Calculated properties

crystal & case & functional & remark & result \\
\hline
otherwise H-covered Si(001)-2×1 & reaction Si2H5* + H* → SiH2* + SiH4(g) (elimination from an adsorbed fragment; the group's SiH3 leaves with the other site's H) at neighbouring atoms of two dimers in one row (Ge-Si2H5 and Ge-H), 2.36 nm² cell & HSE06-D3(BJ)//r2SCAN+rVV10 with a CCSD(T) cluster correction & not checked against measurements & reaction energy to the separated products 1.08 eV; ΔE_r to the adsorbed product state, prior to desorption 0.79 eV; desorption energy of the volatile product 0.29 eV \\
a-Ta2O5 (4.7 OH/nm²) & reaction MoOF4 → MoOF3* + F*, supercell area of 1.27 nm² & optB88-vdW//r2SCAN+rVV10 & not checked against measurements; one patch of a glass that a learned potential made; the slab has a lower form & reaction energy from the separated reactants to the adsorbed products -1.19 eV \\
SiO2 in the amorphous state & reaction Si-O + NH3 → Si-NH2 + H-O of one molecule with one Si-O bond, a single typical 1.61 Å bond between the attacked Si (bound to 4 O) and the leaving O (bound to 2 Si, bond angle 158°) & r2SCAN+rVV10 & this method missed its lab check on reaction energies; a learned potential made the glass & ΔE_rxn (vs. free molecule + empty glass, negative = favourable) 0.97 eV \\
surface reaction CCHO* + O* ⟶ CCO* + OH* on the Mo(321) slab & - & r2SCAN+rVV10//rev-vdW-DF2 & not checked against measurements & energy of reaction with all species adsorbed separately 0.74 eV \\
elementary step CH3F* → CH3* + F* at the Al/Ir-terminated (110) surface of IrAl & - & r2SCAN+rVV10//rev-vdW-DF2 & not checked against measurements & energy of reaction with all species adsorbed separately -1.02 eV \\
elementary step HCO* + * → CO* + H* on Ru(10-15) & - & rev-vdW-DF2 & not checked against measurements & energy of reaction with all species adsorbed separately -0.70 eV \\
clean tungsten (110) surface & reaction Mo(C6H6)2 → C12H11Mo* + H* (by C-H scission) at a full inhibitor layer of aniline (bound by aniline → C6H6N* + ½ H2; 2.0 per nm²), supercell area of 1.48 nm² & r2SCAN+rVV10 & not checked against measurements; a spectator ligand has slipped on or left its metal; a structure isn't fully relaxed; other bonds change too & reaction energy from the separated reactants to the adsorbed products -0.07 eV \\
clean copper (111) surface & reaction C5H9O2* + H2O → tBuCOOH + OH* at a full inhibitor layer of pivalic acid (bound by tBuCOOH → C5H9O2* + ½ H2; 3.4 per nm²), supercell area of 1.48 nm² & RPBE//r2SCAN+rVV10 & r2SCAN+rVV10 missed its lab check on layers' densities and losses & reaction energy from the separated reactants to the adsorbed products 0.48 eV; E(separated products) − E(separated reactants) -1.01 eV; ΔE_des (gaseous product) -1.49 eV \\